Cs3KCl4 [Cmmm], V_K^{0} center, 32-atom cell by TM → computed max. energy gap near EF 4.852 eV, computed electronic gap between occupied and empty levels 0.000 eV
YNbSi [P4/nmm] by r²SCAN+D3(BJ) → V/N 20.5 Å³/atom
Y8IrZn2 [P-1], Ir_i^{0} center, 33-atom cell by PBEsol → average DOS within approximately ±0.4 eV of the Fermi level 0.887 states/eV per atom
Mn2Co [I41/amd], (001) surface, 10.4 Å film by PBEsol (remark: not the ground state; doubtful) → computed energy band gap 0.00 eV
Pd8CuIn2 [C2/m] by HSE06 → average DOS within approximately ±0.4 eV of the Fermi level 0.321 states/eV per atom
La4AgIn [P4/mmm] by PBEsol → average DOS within approximately ±0.2 eV of the Fermi level 1.108 states/eV per atom, shear modulus (VRH average) 15.43 GPa, Hill-averaged Young's modulus 40.00 GPa, elastic stiffness c11 59.73 GPa, elastic stiffness c12 36.50 GPa, elastic stiffness c13 25.29 GPa
BaCaMnTe3 [Cmcm], Bi substituting for Te (6-fold site), 1 in 18 by WC (remark: not the ground state; doubtful: it includes the strain energy of another functional's geometry) → substitution energy 1.94 eV
BaMgGa3, (100) film, about 14 Å thick, with In for the outermost Ga by PBEsol → nearest-neighbor distance averaged over all atoms 2.831 Å, vertical height h between the lowest and highest atoms 12.14 Å, nearest-neighbour separation between a substitutional atom and the host film 2.752 Å
NaAlSi [P4/nmm], Al_Si^{0} center, 24-atom cell, from the pure elements by LDA (remark: doubtful: it includes the strain energy of another functional's geometry) → E_form 0.70 eV
(110)-oriented Si2CGe surface [Fmm2], 6.5 Å film by HSE06 → IP 5.07 eV
(110)-oriented HfFeRhAl surface [F-43m], 10.8 Å film by PBEsol → nearest-neighbor distance averaged over all atoms 2.592 Å, z_max − z_min of the slab's atomic positions 8.729 Å, smallest interatomic separation 2.535 Å
MgRhSb [F-43m], Sn_Mg center, 1 in 8 by TM → average DOS within approximately ±0.4 eV of the Fermi level 0.553 states/eV per atom
W2CrS4Se2 [P3m1], Se_W^{0} center (site 2 of 2), 36-atom cell by LDA → net μ_spin per cell 0.000 μ_B, largest local spin magnetic moment μ_spin 0.006 μ_B
Ba4Hg2AsP3 [Cm] by PBEsol → V/N 29.8 Å³/atom
(0001)-oriented AlP3 surface [R-3m], 9.1 Å film by LDA → IP 5.69 eV
SrGd2Al2O7 [I4/mmm], neutral O vacancy (site 1 of 3), 48-atom cell by HSE06 → computed max. energy gap near EF 4.285 eV, computed electronic gap between occupied and empty levels 0.228 eV, net μ_spin per cell 56 μ_B, largest local spin magnetic moment μ_spin 6.931 μ_B
(010)-oriented CuCdAlS3 surface [Cm], 7.6 Å film by PET-OMAD-S (machine-learned potential) → E_surf 0.47 J/m2
(001)-oriented Pd3AuCu surface [C2/c], 8.9 Å film by r²SCAN → nearest-neighbor distance averaged over all atoms 2.698 Å, z_max − z_min of the slab's atomic positions 6.885 Å, smallest interatomic separation 2.667 Å
D0c Pt3Al, As_Al center, 1 in 8 by optB88-vdW → average DOS within approximately ±0.4 eV of the Fermi level 0.473 states/eV per atom
RuO2 [Pa-3], Bi substituting for Ru, 25% Bi by PBEsol+DMFT → maximum PM-phase persistent d-shell moment 0.765 μ_B, maximum equal-time d-shell moment 1.784 μ_B
MnSnIn4S8 [R3m], neutral In vacancy (6-fold site), 28-atom cell by HSE06 (remark: not the ground state) → average DOS within approximately ±0.4 eV of the Fermi level 0.140 states/eV per atom, DOS spin polarization near EF 15.65 %, net μ_spin per cell 8.509 μ_B, largest local spin magnetic moment μ_spin 4.050 μ_B
SnPb7S2Se4Te2 [I4/mmm] by r²SCAN (remark: doubtful: the gap is so narrow that the bands may be inverted) → hole effective mass (harmonic mean over directions) 0.109 m_e
Mg2CdTe3 [Cc] by PET-OMat-S (machine-learned potential) → heat of formation -0.74 eV/atom
Cd5ZnS5Se [Cm] by PBEsol → computed max. energy gap near EF 0.995 eV, computed electronic gap between occupied and empty levels 0.995 eV
ScCrO4 [I41/amd], Mn_Cr center, 1 in 6 by r²SCAN (remark: doubtful) → DOS spin polarization near EF 99.45 %, net μ_spin per cell 7 μ_B
Ga4AlP2Sb3 [Cm], N_P center (next to 1 Al and 3 Ga), 1 in 6 by r²SCAN → substitution energy 1.67 eV
Hf5CuSb3 [P63/mcm], Si_Sb center, 1 in 12 by r²SCAN → length of lattice vector a 8.495 Å, c-axis lattice parameter 5.712 Å, mean dopant–neighbour distance over the 9 closest atoms 2.891 Å, volume change per atom -1.052 %
Ta5Pd [P4/mmm], neutral He interstitial, 24-atom cell, from the pure elements by r²SCAN → E_form 3.29 eV
WMoS3Se [Pmn21], 2D sheet, 1 layer by r²SCAN+D3(BJ) → electron effective mass 0.40 m_e
LaNiO3 [R-3c], (11-20) surface, 5.4 Å film by HSEsol (remark: doubtful: this k-mesh is coarse for a metal) → conduction band minimum below the vacuum level 5.64 eV
Cr8Ru [I4/mmm] by PBEsol → computed energy band gap 0.00 eV
Ti3InS6 [P-3m1], S_i^{0} center, 30-atom cell by vdW-DF-C09 (remark: doubtful: the cells may differ in a second way, such as a distortion that only some of them made, so their differences needn't come from the stated change) → average DOS within approximately ±0.4 eV of the Fermi level 0.363 states/eV per atom